Ag2SrBaS2F2 (P4mm, No. 99) by r2SCAN meta-GGA -> number of electrons in occupied 2p states per F atom 5.7, occupied F 2p band center relative to the valence band maximum -4.82 eV
NiSc6Ge2 (P-62m, No. 189) by r2SCAN meta-GGA -> number of electrons in occupied 3d states per Sc atom 1.8, DOS-weighted average of E − EF over occupied Sc 3d states -1.41 eV, number of electrons in occupied 3d states per Ni atom 8.8, DOS-weighted average of E − EF over occupied Ni 3d states -2.15 eV, number of electrons in occupied 4s states per Ge atom 1.5, DOS-weighted average of E − EF over occupied Ge 4s states -8.49 eV
SnAuYCa (F-43m, No. 216) by r2SCAN meta-GGA -> number of electrons in occupied 5p states per Sn atom 3.6, DOS-weighted average of E − EF over occupied Sn 5p states -2.28 eV
Mo6CsTe7 (R-3, No. 148) by r2SCAN+rVV10 -> number of electrons in occupied 5p states per Te atom 4.3, DOS-weighted average of E − EF over occupied Te 5p states -2.91 eV
FeNp (Fd-3m, No. 227) by r2SCAN meta-GGA -> number of electrons in occupied 6d states per Np atom 3.0, DOS-weighted average of E − EF over occupied Np 6d states -2.76 eV, number of electrons in occupied 5f states per Np atom 4.2, DOS-weighted average of E − EF over occupied Np 5f states -1.30 eV, number of electrons in occupied 3d states per Fe atom 6.6, DOS-weighted average of E − EF over occupied Fe 3d states -2.62 eV
PuAgO4 (C2/m, No. 12) by r2SCAN+U -> number of electrons in occupied 2p states per O atom 4.5, DOS-weighted average of E − EF over occupied O 2p states -3.37 eV
FrEuMo2O8 (P-3m1) by r2SCAN+U -> number of electrons in occupied 5d states per Eu atom 1.1, occupied Eu 5d band center relative to the valence band maximum -2.76 eV, number of electrons in occupied 4f states per Eu atom 6.1, occupied Eu 4f band center relative to the valence band maximum -0.73 eV, number of electrons in occupied 4d states per Mo atom 3.4, occupied Mo 4d band center relative to the valence band maximum -3.55 eV
SnNi2Te (P-6m2, No. 187) by r2SCAN meta-GGA -> number of electrons in occupied 5s states per Te atom 1.8, DOS-weighted average of E − EF over occupied Te 5s states -12.54 eV, number of electrons in occupied 5p states per Te atom 4.3, DOS-weighted average of E − EF over occupied Te 5p states -4.58 eV
Sc12Co6In (Im-3) by r2SCAN meta-GGA -> number of electrons in occupied 5p states per In atom 3.1, DOS-weighted average of E − EF over occupied In 5p states -1.66 eV
C8H9N3O3 (P2_1, No. 4) by r2SCAN+rVV10 -> number of electrons in occupied 2p states per C atom 2.7, occupied C 2p band center relative to the valence band maximum -5.30 eV, number of electrons in occupied 1s states per H atom 0.6, occupied H 1s band center relative to the valence band maximum -6.26 eV, number of electrons in occupied 2p states per O atom 4.5, occupied O 2p band center relative to the valence band maximum -3.97 eV
In3ZnRh2Mg3 (P-62m, No. 189) by r2SCAN meta-GGA -> number of electrons in occupied 4d states per Rh atom 8.7, DOS-weighted average of E − EF over occupied Rh 4d states -1.98 eV, number of electrons in occupied 3d states per Zn atom 10, DOS-weighted average of E − EF over occupied Zn 3d states -7.91 eV, number of electrons in occupied 5s states per In atom 1.4, DOS-weighted average of E − EF over occupied In 5s states -5.82 eV
In4NiCoSc2 (Amm2, No. 38) by r2SCAN meta-GGA -> number of electrons in occupied 5s states per In atom 1.1, DOS-weighted average of E − EF over occupied In 5s states -6.10 eV, number of electrons in occupied 5p states per In atom 2.4, DOS-weighted average of E − EF over occupied In 5p states -3.08 eV
Ti3Zn2In (P4/mmm) by r2SCAN meta-GGA -> number of electrons in occupied 3d states per Ti atom 3.1, DOS-weighted average of E − EF over occupied Ti 3d states -1.47 eV, number of electrons in occupied 3d states per Zn atom 9.9, DOS-weighted average of E − EF over occupied Zn 3d states -7.19 eV, number of electrons in occupied 5s states per In atom 1.1, DOS-weighted average of E − EF over occupied In 5s states -6.45 eV
C2H6BaN4O5 (P21/c) by r2SCAN+rVV10 -> number of electrons in occupied 2p states per N atom 3.4, occupied N 2p band center relative to the valence band maximum -3.02 eV, number of electrons in occupied 1s states per H atom 0.4, occupied H 1s band center relative to the valence band maximum -6.39 eV
Cs3Na2CuF9 (P-3m1) by r2SCAN meta-GGA -> number of electrons in occupied 5p states per Cs atom 5.9, DOS-weighted average of E − EF over occupied Cs 5p states -4.29 eV, number of electrons in occupied 3d states per Cu atom 8.6, DOS-weighted average of E − EF over occupied Cu 3d states -3.20 eV, number of electrons in occupied 2p states per F atom 5.7, DOS-weighted average of E − EF over occupied F 2p states -1.27 eV
Cr4AgTl3O14 (C2/c, No. 15) by r2SCAN meta-GGA -> number of electrons in occupied 6s states per Tl atom 1.9, occupied Tl 6s band center relative to the valence band maximum -2.50 eV, number of electrons in occupied 6p states per Tl atom 0.4, occupied Tl 6p band center relative to the valence band maximum -3.71 eV, number of electrons in occupied 4d states per Ag atom 9.7, occupied Ag 4d band center relative to the valence band maximum -1.47 eV
Ag3SeO4F (P-43m, No. 215) by r2SCAN meta-GGA -> number of electrons in occupied 2p states per F atom 5.7, occupied F 2p band center relative to the valence band maximum -3.01 eV
Ni5Rh4 (I4/mmm) by r2SCAN meta-GGA -> number of electrons in occupied 3d states per Ni atom 8.7, DOS-weighted average of E − EF over occupied Ni 3d states -2.30 eV, number of electrons in occupied 4d states per Rh atom 8.3, DOS-weighted average of E − EF over occupied Rh 4d states -3.03 eV
BaSbF (P21/m) by r2SCAN+rVV10 -> number of electrons in occupied 5p states per Ba atom 6.0, DOS-weighted average of E − EF over occupied Ba 5p states -14.15 eV, number of electrons in occupied 5s states per Sb atom 1.8, DOS-weighted average of E − EF over occupied Sb 5s states -9.17 eV, number of electrons in occupied 5p states per Sb atom 3.8, DOS-weighted average of E − EF over occupied Sb 5p states -2.44 eV
YCu6In6 (Immm) by r2SCAN meta-GGA -> number of electrons in occupied 5p states per In atom 2.4, DOS-weighted average of E − EF over occupied In 5p states -3.58 eV
BaEr2O4 (Pnma) by r2SCAN meta-GGA -> number of electrons in occupied 5p states per Ba atom 5.9, occupied Ba 5p band center relative to the valence band maximum -10.62 eV, number of electrons in occupied 5d states per Er atom 1.3, occupied Er 5d band center relative to the valence band maximum -1.97 eV, number of electrons in occupied 2p states per O atom 5.1, occupied O 2p band center relative to the valence band maximum -1.36 eV
Cu2HoSi2 (I4/mmm, No. 139) by r2SCAN meta-GGA -> number of electrons in occupied 5d states per Ho atom 2.4, DOS-weighted average of E − EF over occupied Ho 5d states -3.10 eV, number of electrons in occupied 3d states per Cu atom 9.7, DOS-weighted average of E − EF over occupied Cu 3d states -3.95 eV, number of electrons in occupied 3p states per Si atom 3.2, DOS-weighted average of E − EF over occupied Si 3p states -3.77 eV
ZnRhZr (Cmcm, No. 63) by r2SCAN meta-GGA -> number of electrons in occupied 4d states per Zr atom 3.1, DOS-weighted average of E − EF over occupied Zr 4d states -2.35 eV, number of electrons in occupied 4d states per Rh atom 8.4, DOS-weighted average of E − EF over occupied Rh 4d states -2.91 eV, number of electrons in occupied 3d states per Zn atom 9.9, DOS-weighted average of E − EF over occupied Zn 3d states -7.44 eV
MnZr2Ge2 (C2/m, No. 12) by r2SCAN meta-GGA -> number of electrons in occupied 4p states per Ge atom 3.1, DOS-weighted average of E − EF over occupied Ge 4p states -3.39 eV
Ga3Pd4Ca2Si (P-4m2, No. 115) by r2SCAN meta-GGA -> number of electrons in occupied 4d states per Pd atom 9.3, DOS-weighted average of E − EF over occupied Pd 4d states -3.69 eV, number of electrons in occupied 4s states per Ga atom 1.3, DOS-weighted average of E − EF over occupied Ga 4s states -6.62 eV, number of electrons in occupied 4p states per Ga atom 2.3, DOS-weighted average of E − EF over occupied Ga 4p states -2.95 eV
C16H15N3OS (P-1) by r2SCAN+rVV10 -> number of electrons in occupied 2p states per C atom 2.8, occupied C 2p band center relative to the valence band maximum -4.87 eV, number of electrons in occupied 1s states per H atom 0.7, occupied H 1s band center relative to the valence band maximum -5.65 eV, number of electrons in occupied 2p states per O atom 4.3, occupied O 2p band center relative to the valence band maximum -4.80 eV
Zn3PdSc3Ge2 (P-62m, No. 189) by r2SCAN meta-GGA -> number of electrons in occupied 4s states per Ge atom 1.5, DOS-weighted average of E − EF over occupied Ge 4s states -9.08 eV, number of electrons in occupied 4p states per Ge atom 3.7, DOS-weighted average of E − EF over occupied Ge 4p states -2.91 eV
Mg6RhIr2 (P-3m1) by r2SCAN meta-GGA -> number of electrons in occupied 4d states per Rh atom 9.0, DOS-weighted average of E − EF over occupied Rh 4d states -1.89 eV, number of electrons in occupied 5d states per Ir atom 8.7, DOS-weighted average of E − EF over occupied Ir 5d states -2.08 eV
Bi2Sn4Sb (R-3m, No. 166) by r2SCAN+rVV10 -> number of electrons in occupied 6p states per Bi atom 3.2, DOS-weighted average of E − EF over occupied Bi 6p states -2.70 eV, number of electrons in occupied 5s states per Sb atom 1.6, DOS-weighted average of E − EF over occupied Sb 5s states -9.32 eV, number of electrons in occupied 5p states per Sb atom 3.4, DOS-weighted average of E − EF over occupied Sb 5p states -3.09 eV
Rh4Lu5Ge10 (P4/mbm, No. 127) by r2SCAN meta-GGA -> number of electrons in occupied 5d states per Lu atom 2.2, DOS-weighted average of E − EF over occupied Lu 5d states -3.18 eV, number of electrons in occupied 4f states per Lu atom 14, DOS-weighted average of E − EF over occupied Lu 4f states -5.21 eV, number of electrons in occupied 4d states per Rh atom 8.4, DOS-weighted average of E − EF over occupied Rh 4d states -3.21 eV
C5H8AgBrN2 (C2/c) by r2SCAN+rVV10 -> number of electrons in occupied 4d states per Ag atom 9.9, occupied Ag 4d band center relative to the valence band maximum -2.09 eV, number of electrons in occupied 2p states per C atom 2.9, occupied C 2p band center relative to the valence band maximum -5.31 eV, number of electrons in occupied 2p states per N atom 3.5, occupied N 2p band center relative to the valence band maximum -5.17 eV
CrMg2BaN4 (Pmn2_1, No. 31) by r2SCAN meta-GGA -> number of electrons in occupied 5p states per Ba atom 5.9, occupied Ba 5p band center relative to the valence band maximum -11.55 eV, number of electrons in occupied 3d states per Cr atom 4.3, occupied Cr 3d band center relative to the valence band maximum -3.49 eV, number of electrons in occupied 2p states per N atom 4.5, occupied N 2p band center relative to the valence band maximum -2.28 eV